Simulation summary

* Ge (Fd-3m) doped with 0.463 at.% substitutional P (2.0×10²⁰ cm⁻³), periodic array of neutral dopants, at the undoped r2SCAN lattice, conduction band edge taken at L: r2SCAN (remark: not checked against measurements) Δ(EF − E_CBM) on switching on spin-orbit coupling for the pristine host in the rigid-band approximation (RBA) at the same n-type carrier density 0.000 eV
* InAs:Be (F-43m, [Be] = 1.1×10²¹ cm⁻³, 6.25% of the In sublattice), r2SCAN+rVV10-optimized lattice of the undoped material, ordered uncharged dopants: r2SCAN (remark: not checked against measurements) spin–orbit coupling (SOC) contribution to the depth of EF below the valence band top for the pure host with rigid bands at the same hole density 0.102 eV
* Zn-doped GaN (P63mc, 2.08% of Ga sites substituted, 9.2×10²⁰ cm⁻³), periodic arrangement of neutral dopant atoms, cell size and shape as in the undoped r2SCAN bulk: r2SCAN (remark: not checked against measurements) spin–orbit coupling (SOC) contribution to the depth of EF below the valence band top for the pure host with rigid bands at the same hole density 0.002 eV
* GaN:Sn (P63mc, [Sn] = 2.7×10²¹ cm⁻³, 6.25% of Ga sites), periodic arrangement of neutral dopant atoms, cell size and shape as in the undoped r2SCAN bulk: r2SCAN (remark: not checked against measurements) Δ(EF − E_CBM) on switching on spin-orbit coupling for the pristine host in the rigid-band approximation (RBA) at the same n-type carrier density -0.001 eV
* Ta-doped SnO₂ (P42/mnm, 6.25% of Sn sites substituted, 1.7×10²¹ cm⁻³), periodic arrangement of neutral dopant atoms, cell size and shape as in the undoped r2SCAN bulk: r2SCAN (remark: not checked against measurements) Δ(EF − E_CBM) on switching on spin-orbit coupling for the pristine host in the rigid-band approximation (RBA) at the same n-type carrier density -0.001 eV
* Sb-doped Si₃Ge (P-4m2, 6.25% of Ge sites substituted, 7.5×10²⁰ cm⁻³), ordered-alloy model, periodic arrangement of neutral dopant atoms, cell size and shape as in the undoped r2SCAN bulk: r2SCAN (remark: not checked against measurements) Δ(EF − E_CBM) on switching on spin-orbit coupling for the pristine host in the rigid-band approximation (RBA) at the same n-type carrier density 0.000 eV
* GaN:Si (P63mc, [Si] = 2.7×10²¹ cm⁻³, 6.25% of Ga sites), periodic arrangement of neutral dopant atoms, cell size and shape as in the undoped r2SCAN bulk: r2SCAN (remark: not checked against measurements) Δ(EF − E_CBM) on switching on spin-orbit coupling for the pristine host in the rigid-band approximation (RBA) at the same n-type carrier density -0.001 eV
* In₂O₃ in the Ia-3 structure with 1.56% substitution of In by Sn (4.8×10²⁰ cm⁻³), periodic array of neutral dopants, site beside 6 O, at the undoped r2SCAN lattice, site symmetry -3: r2SCAN (remark: not checked against measurements; another form is close in energy, and other methods may prefer it) Δ(EF − E_CBM) on switching on spin-orbit coupling for the pristine host in the rigid-band approximation (RBA) at the same n-type carrier density -0.001 eV
* SiGe:Sb (F-43m, N_Sb = 8.7×10²⁰ cm⁻³, 3.7% of Ge sites), ordered-alloy model, periodic arrangement of neutral dopant atoms, cell size and shape as in the undoped r2SCAN bulk: r2SCAN (remark: not checked against measurements) Δ(EF − E_CBM) on switching on spin-orbit coupling for the pristine host in the rigid-band approximation (RBA) at the same n-type carrier density 0.000 eV
* ZnO:Mo (P63mc, [Mo] = 2.6×10²¹ cm⁻³, 6.25% of Zn sites), periodic arrangement of neutral dopant atoms, cell size and shape as in the undoped r2SCAN bulk: r2SCAN (remark: not checked against measurements) Δ(EF − E_CBM) on switching on spin-orbit coupling for the pristine host in the rigid-band approximation (RBA) at the same n-type carrier density 0.000 eV
* β-Ga₂O₃:Ta (C2/m) with [Ta] = 3.2×10²¹ cm⁻³ (8.33% of the Ga sites), periodic array of neutral dopants, site beside 6 O, at the undoped r2SCAN lattice: r2SCAN (remark: not checked against measurements; dopant states pin the Fermi level, so the carrier count is an estimate) Δ(EF − E_CBM) on switching on spin-orbit coupling for the pristine host in the rigid-band approximation (RBA) at the same n-type carrier density -0.001 eV
* 3C-SiC:P (F-43m, [P] = 1.8×10²¹ cm⁻³, 3.7% of C sites), periodic arrangement of neutral dopant atoms, cell size and shape as in the undoped r2SCAN bulk: r2SCAN (remark: not checked against measurements) Δ(EF − E_CBM) on switching on spin-orbit coupling for the pristine host in the rigid-band approximation (RBA) at the same n-type carrier density 0.000 eV
* Se-doped GaN (P63mc, 2.08% of N sites substituted, 9.2×10²⁰ cm⁻³), periodic arrangement of neutral dopant atoms, cell size and shape as in the undoped r2SCAN bulk: r2SCAN (remark: not checked against measurements) Δ(EF − E_CBM) on switching on spin-orbit coupling for the pristine host in the rigid-band approximation (RBA) at the same n-type carrier density 0.000 eV
* 2H-WS2 (P63/mmc) with N on 1.56% of the S sites (5.7×10²⁰ cm⁻³), bulk layered crystal, periodic array of neutral dopants, at the undoped r2SCAN+rVV10 lattice: r2SCAN on r2SCAN+rVV10 geometries (remark: not checked against measurements) spin–orbit coupling (SOC) contribution to the depth of EF below the valence band top for the pure host with rigid bands at the same hole density -0.001 eV
* SiGe (F-43m) with B on 0.926% of the Si sites (2.2×10²⁰ cm⁻³), ordered alloy, periodic array of neutral dopants, at the undoped r2SCAN lattice: r2SCAN (remark: not checked against measurements) spin–orbit coupling (SOC) contribution to the depth of EF below the valence band top for the pure host with rigid bands at the same hole density 0.051 eV
* InP:Be (F-43m, [Be] = 1.2×10²¹ cm⁻³, 6.25% of the In sublattice), r2SCAN+rVV10-optimized lattice of the undoped material, ordered uncharged dopants: r2SCAN (remark: not checked against measurements) spin–orbit coupling (SOC) contribution to the depth of EF below the valence band top for the pure host with rigid bands at the same hole density 0.029 eV